Calculated properties

DFT-PBEsol run on HfZr2 (space group #191) finished: in-plane ρλ product = 14.18 10⁻¹⁶ Ω m², ρ_0λ along c = 13.36 10⁻¹⁶ Ω m²
DFT (r2SCAN) run on LuScAsTe (space group R3m) finished: in-plane ρλ product = 16.96 10⁻¹⁶ Ω m², ρ_0λ along c = 66.56 10⁻¹⁶ Ω m²
DFT (r2SCAN) run on MoRuCu (space group I4mm), on the lattice of TaRuCu finished: in-plane ρλ product = 9.885 10⁻¹⁶ Ω m², ρ_0λ along c = 12.27 10⁻¹⁶ Ω m²
DFT (r2SCAN) run on BaPdAgIn (space group R3m) finished: in-plane ρλ product = 12.11 10⁻¹⁶ Ω m², ρ_0λ along c = 47.87 10⁻¹⁶ Ω m²
DFT (r2SCAN) run on AuAl (space group #194) finished: in-plane ρλ product = 9.075 10⁻¹⁶ Ω m², ρ_0λ along c = 10.37 10⁻¹⁶ Ω m²
DFT (r2SCAN) run on B11 TiAu finished: in-plane ρλ product = 11.25 10⁻¹⁶ Ω m², ρ_0λ along c = 27.22 10⁻¹⁶ Ω m²
DFT (r2SCAN) run on RuPt2Ag (space group P4/mmm) finished: in-plane ρλ product = 5.606 10⁻¹⁶ Ω m², ρ_0λ along c = 11.55 10⁻¹⁶ Ω m²
DFT-PBEsol run on CaIrP (space group P-6m2) finished: in-plane ρλ product = 7.650 10⁻¹⁶ Ω m²
DFT (r2SCAN) run on Nb2MoNi (space group #123) finished: in-plane ρλ product = 9.267 10⁻¹⁶ Ω m², ρ_0λ along c = 7.754 10⁻¹⁶ Ω m²
DFT (r2SCAN) run on Ta2AuAl (space group P4/mmm) finished: in-plane ρλ product = 9.435 10⁻¹⁶ Ω m², ρ_0λ along c = 44.59 10⁻¹⁶ Ω m²
DFT-PBEsol run on BaMg2AgIn (space group #107) finished: in-plane ρλ product = 11.15 10⁻¹⁶ Ω m², ρ_0λ along c = 17.77 10⁻¹⁶ Ω m², ν_H = 0.360, longitudinal wave velocity of the polycrystalline aggregate = 3.314 km/s, speed of sound (shear waves, polycrystal) = 1.548 km/s, elastic-constant Debye temperature T_D = 172.1 K
DFT (r2SCAN) run on RhLi2Ga (space group #123) finished: in-plane ρλ product = 10.35 10⁻¹⁶ Ω m², ρ_0λ along c = 13.61 10⁻¹⁶ Ω m²
DFT-PBEsol run on SrPtZn2 (space group #160) finished: in-plane ρλ product = 10.95 10⁻¹⁶ Ω m², ν_H = 0.327, longitudinal wave velocity of the polycrystalline aggregate = 3.496 km/s, speed of sound (shear waves, polycrystal) = 1.773 km/s, elastic-constant Debye temperature T_D = 211.3 K
DFT-PBEsol run on NiAuTe (space group #129) finished: in-plane ρλ product = 12.72 10⁻¹⁶ Ω m², ρ_0λ along c = 13.68 10⁻¹⁶ Ω m², ν_H = 0.407, longitudinal wave velocity of the polycrystalline aggregate = 3.483 km/s, speed of sound (shear waves, polycrystal) = 1.380 km/s, elastic-constant Debye temperature T_D = 177.7 K
DFT (r2SCAN) run on IrRh (space group R-3m) finished: in-plane ρλ product = 3.575 10⁻¹⁶ Ω m², ρ_0λ along c = 3.848 10⁻¹⁶ Ω m²
SG4 run on PtAl3 (space group P-3m1), on the lattice of CuAl3 finished: in-plane ρλ product = 9.610 10⁻¹⁶ Ω m², ρ_0λ along c = 6.703 10⁻¹⁶ Ω m²
DFT-PBEsol run on Ti4IrRh (space group #123) finished: in-plane ρλ product = 13.20 10⁻¹⁶ Ω m², ρ_0λ along c = 21.15 10⁻¹⁶ Ω m², ν_H = 0.276, longitudinal wave velocity of the polycrystalline aggregate = 5.926 km/s, speed of sound (shear waves, polycrystal) = 3.295 km/s, elastic-constant Debye temperature T_D = 444.2 K
DFT-PBEsol run on Sc3NiZn2 (space group #123) finished: in-plane ρλ product = 9.990 10⁻¹⁶ Ω m², ρ_0λ along c = 12.08 10⁻¹⁶ Ω m², ν_H = 0.300, longitudinal wave velocity of the polycrystalline aggregate = 5.349 km/s, speed of sound (shear waves, polycrystal) = 2.858 km/s, elastic-constant Debye temperature T_D = 369.6 K
DFT (r2SCAN) run on TaAl2Cu (space group #123) finished: in-plane ρλ product = 16.83 10⁻¹⁶ Ω m², ρ_0λ along c = 13.95 10⁻¹⁶ Ω m²
DFT (r2SCAN) run on AgPtNiZn (space group #119) finished: in-plane ρλ product = 8.507 10⁻¹⁶ Ω m², ρ_0λ along c = 9.127 10⁻¹⁶ Ω m²
DFT-PBEsol run on La3AuZn2 (space group #123) finished: in-plane ρλ product = 12.01 10⁻¹⁶ Ω m², ρ_0λ along c = 15.61 10⁻¹⁶ Ω m², ν_H = 0.318, longitudinal wave velocity of the polycrystalline aggregate = 3.351 km/s, speed of sound (shear waves, polycrystal) = 1.732 km/s, elastic-constant Debye temperature T_D = 196.6 K
vdW-DF-cx run on hcp In finished: in-plane ρλ product = 8.438 10⁻¹⁶ Ω m², ρ_0λ along c = 6.805 10⁻¹⁶ Ω m²
DFT-PBEsol run on Nb3Au (space group P4/mmm) finished: in-plane ρλ product = 9.194 10⁻¹⁶ Ω m², ρ_0λ along c = 8.044 10⁻¹⁶ Ω m²
r2SCAN+D3(BJ)-ATM run on TaCu (space group P-6m2) finished: in-plane ρλ product = 9.645 10⁻¹⁶ Ω m², ρ_0λ along c = 10.24 10⁻¹⁶ Ω m²